First-principles data

At the DFT-PBEsol level, a nearest-neighbor C(S)–Mo(W) pair in 2H-tungsten disulfide (P63/mmc, No. 194) (2H phase, experimental lattice parameters, 0 charge state, Cs symmetry) shows a mean separation of the defect's carbon atom from 2 neighbouring tungsten atoms of 2.018 Å.